DFT (PBE) predicts that YCo6Ge6 [#191] has a DOS near EF (about ±0.4 eV) of 0.738 states/eV per atom. DFT (PBEsol) gives TiPt7Si5Ge3 [#6] (+1.5% uniaxial strain along [100]) a DOS near EF (about ±0.4 eV) of 0.410 states/eV per atom, a strain energy of 1.350 meV atom⁻¹ and a uniaxial normal stress (compression negative) of 1.919 GPa. r2SCAN+rVV10 gives AuBi [#123] a DOS near EF (about ±0.4 eV) of 0.410 states/eV per atom and a Γ-point frequency of the computational cell's topmost phonon branch of 85.34 cm⁻¹. TPSS predicts that Ga3N2P [#156] has a DOS near EF (about ±0.4 eV) of 0.062 states/eV per atom. r2SCAN+D3(BJ) gives Mo8Se3Te [P3m1] a DOS near EF (about ±0.4 eV) of 0.697 states/eV per atom. DFT (PBE) predicts that delta-MoN [#186] (+1.5% biaxial strain in the (0001) plane) has a DOS near EF (about ±0.4 eV) of 0.378 states/eV per atom. DFT (PBEsol) gives NaCl-type CuO a DOS near EF (about ±0.4 eV) of 0.758 states/eV per atom. DFT (PBE) predicts that Ta3Ru2Rh2Co5 [Pmm2] (+1.5% biaxial strain in the (001) plane) has a DOS near EF (about ±0.4 eV) of 1.049 states/eV per atom, a strain energy of 5.916 meV atom⁻¹ and a half-trace of the in-plane stress tensor (compression negative) of 4.724 GPa. DFT (PBEsol) predicts that PdAu4Cu3Sn4 [#12] (at 6 GPa) has a DOS near EF (about ±0.4 eV) of 0.317 states/eV per atom. DFT (PBE) predicts that MoNbTi2O8 [C2/m] (-2% biaxial strain in the (010) plane) has a DOS near EF (about ±0.4 eV) of 0.398 states/eV per atom, a spin polarization near the Fermi level of 25.51 % and a maximum atom-resolved spin moment of 1.372 μB. r2SCAN meta-GGA predicts that Hf5GaSn3 [#193] (-1.5% uniaxial strain along [1-100]) has a DOS near EF (about ±0.4 eV) of 0.508 states/eV per atom. DFT-LDA gives MoSTe [P3m1] (+2.4% biaxial strain in the (0001) plane) a DOS near EF (about ±0.4 eV) of 0.116 states/eV per atom.